Computed values

ZrPdSn [F-43m] was studied in r2SCAN, where its maximum longitudinal piezoelectric stress coefficient equals 0.12 C/m², its piezoelectric charge coefficient d33 along the direction of its maximum equals 0.9 pC/N, its highest longitudinal piezoelectric g constant equals 4.6 mV m/N, its maximum shear-mode piezoelectric charge coefficient equals 1.6 pC/N, its hydrostatic charge constant (dh) equals 0.0 pC/N and its maximum thickness-extensional electromechanical coupling k_t² equals 0.0 %.
Within r2SCAN, half-Heusler ZrIrSb is found to have a maximum longitudinal piezoelectric stress coefficient of 0.29 C/m², a piezoelectric charge coefficient d33 along the direction of its maximum of 1.8 pC/N, a highest longitudinal piezoelectric g constant of 9.9 mV m/N, a maximum shear-mode piezoelectric charge coefficient of 3.2 pC/N, a hydrostatic charge constant (dh) of 0.0 pC/N and a maximum thickness-extensional electromechanical coupling k_t² of 0.2 %.